Computed values

rhombohedral Sb₂Se₃ in R3̄m, neutral interstitial Cu, calculated in a cell of 35 atoms
functional: PBE+D3(BJ)
calculated gap between the highest occupied and lowest unoccupied levels: 0.000 eV